(101)-oriented alpha-cristobalite SiO₂ with 4.9 Q3 Si-OH surface sites per nm², band of the C-O stretch of CO bonded to Ru (the higher in wavenumber of 2 such; one mode per cell) at the reacting site after the step Ru(chd)(CO)3 → Ru(chd)(CO)2* + CO (chd = 1,3-cyclohexadiene), cell area 1.6 nm²
functional: PBEsol
remark: the product may have lower forms
mean length of the stretching bonds: 1.172 Å